First-principles data

Compound & Space group & Method & Remark & ΔE_mix vs. Im-3m Ta and Im-3m Nb [meV per atom] \\
\hline
Ta3Nb & Fm-3m & r2SCAN+rVV10 & doubtful: it includes the strain energy of another functional's geometry & 2.690 \\